With DFT-r2SCAN, we obtain for Y2Pt4CuSb3 [P-4m2, no. 115] a principal EFG component Vzz at the Y site of -1.54 ×10²¹ V/m², an electric field gradient asymmetry η at the yttrium nucleus of 0.51, a principal EFG component Vzz at the Cu site of 0.44 ×10²¹ V/m², an electric field gradient asymmetry η at the copper nucleus of 0.00, a magnitude of e²qQ/h at the Cu site of 2.35 MHz and a highest Cu NQR frequency of 1.18 MHz.

Calculations on K2CrF8 [C2/m, no. 12] with DFT-r2SCAN yield a principal EFG component Vzz at the K site of -1.49 ×10²¹ V/m², an electric field gradient asymmetry η at the potassium nucleus of 0.44, a magnitude of e²qQ/h at the K site of 2.18 MHz, a highest K NQR frequency of 1.12 MHz, a principal EFG component Vzz at the Cr site of 10.0 ×10²¹ V/m² and an electric field gradient asymmetry η at the chromium nucleus of 0.10.

Calculations on MgRh6B5 [C2/m, no. 12] with DFT-r2SCAN yield a principal EFG component Vzz at the Mg site of 1.87 ×10²¹ V/m², an electric field gradient asymmetry η at the magnesium nucleus of 0.09, a magnitude of e²qQ/h at the Mg site of 9.00 MHz and a highest Mg NQR frequency of 2.70 MHz.

With DFT-r2SCAN, we obtain for Sc3PdAg2 [P4/mmm] a principal EFG component Vzz at the Pd site of -1.03 ×10²¹ V/m², an electric field gradient asymmetry η at the palladium nucleus of 0.00, a magnitude of e²qQ/h at the Pd site of 16.5 MHz, a highest Pd NQR frequency of 4.95 MHz, a principal EFG component Vzz at the Ag site of 0.38 ×10²¹ V/m² and an electric field gradient asymmetry η at the silver nucleus of 0.00.

Calculations on NaLi3Ce2Se6 [C2/m, no. 12] with DFT-r2SCAN yield a principal EFG component Vzz at the Na site of 0.174 ×10²¹ V/m², an electric field gradient asymmetry η at the sodium nucleus of 0.65, a magnitude of e²qQ/h at the Na site of 0.437 MHz and a highest Na NQR frequency of 0.233 MHz.

With DFT-r2SCAN, we obtain for ScPt2Ga [I4/mmm, no. 139] a principal EFG component Vzz at the Sc site of -1.37 ×10²¹ V/m², an electric field gradient asymmetry η at the scandium nucleus of 0.00, a magnitude of e²qQ/h at the Sc site of 7.27 MHz, a highest Sc NQR frequency of 1.56 MHz, a principal EFG component Vzz at the Ga site of 1.62 ×10²¹ V/m² and an electric field gradient asymmetry η at the gallium nucleus of 0.00.

With DFT-r2SCAN, we obtain for Rb2Zn2O3 [C2/m, no. 12] a principal EFG component Vzz at the Rb site of -7.57 ×10²¹ V/m², an electric field gradient asymmetry η at the rubidium nucleus of 0.67, a magnitude of e²qQ/h at the Rb site of 24.4 MHz, a highest Rb NQR frequency of 13.1 MHz, a principal EFG component Vzz at the Zn site of 6.38 ×10²¹ V/m² and an electric field gradient asymmetry η at the zinc nucleus of 0.43.

With DFT-r2SCAN, we obtain for Mg3Zn9Ga2 [Immm] a principal EFG component Vzz at the Ga site of 0.84 ×10²¹ V/m², an electric field gradient asymmetry η at the gallium nucleus of 0.70, a magnitude of e²qQ/h at the Ga site of 3.46 MHz and a highest Ga NQR frequency of 1.87 MHz.

With DFT-r2SCAN, we obtain for Ag3Sb [Pmmn, no. 59] a principal EFG component Vzz at the Sb site of 2.73 ×10²¹ V/m², an electric field gradient asymmetry η at the antimony nucleus of 0.05, a magnitude of e²qQ/h at the Sb site of 35.9 MHz and a highest Sb NQR frequency of 10.8 MHz.

Calculations on NbV3Mo6 [P-1, no. 2] with DFT-r2SCAN yield a principal EFG component Vzz at the Nb site of 3.96 ×10²¹ V/m², an electric field gradient asymmetry η at the niobium nucleus of 0.47, a magnitude of e²qQ/h at the Nb site of 30.7 MHz and a highest Nb NQR frequency of 5.02 MHz.

With r2SCAN+U, we obtain for Ba3PuZr2O9 [P-3m1, no. 164] a principal EFG component Vzz at the Zr site of 0.92 ×10²¹ V/m², an electric field gradient asymmetry η at the zirconium nucleus of 0.00, a magnitude of e²qQ/h at the Zr site of 3.91 MHz and a highest Zr NQR frequency of 1.17 MHz.

Calculations on C14H11N3S [C2] with r2SCAN+rVV10 yield a principal EFG component Vzz at the S site of -20.7 ×10²¹ V/m², an electric field gradient asymmetry η at the sulfur nucleus of 0.91, a magnitude of e²qQ/h at the S site of 34.8 MHz and a highest S NQR frequency of 19.7 MHz.

With r2SCAN+rVV10, we obtain for C12H12Br2CdN2 [C2/c, no. 15] a principal EFG component Vzz at the Br site of -14.5 ×10²¹ V/m², an electric field gradient asymmetry η at the bromine nucleus of 0.66, a magnitude of e²qQ/h at the Br site of 108 MHz and a highest Br NQR frequency of 57.8 MHz.

Calculations on Ag3Zn3Al [P6_3/m, no. 176] with DFT-r2SCAN yield a principal EFG component Vzz at the Zn site of 0.72 ×10²¹ V/m², an electric field gradient asymmetry η at the zinc nucleus of 0.77, a magnitude of e²qQ/h at the Zn site of 2.14 MHz, a highest Zn NQR frequency of 0.588 MHz, a principal EFG component Vzz at the Al site of -0.70 ×10²¹ V/m² and an electric field gradient asymmetry η at the aluminum nucleus of 0.00.

With r2SCAN+U+rVV10, we obtain for Cs3CrCl7 [P21/c] a principal EFG component Vzz at the Cr site of -5.75 ×10²¹ V/m², an electric field gradient asymmetry η at the chromium nucleus of 0.77, a magnitude of e²qQ/h at the Cr site of 20.8 MHz and a highest Cr NQR frequency of 11.4 MHz.

With DFT-r2SCAN, we obtain for Li4TeS [P4/mmm, no. 123] a principal EFG component Vzz at the S site of -2.01 ×10²¹ V/m², an electric field gradient asymmetry η at the sulfur nucleus of 0.00, a magnitude of e²qQ/h at the S site of 3.37 MHz and a highest S NQR frequency of 1.69 MHz.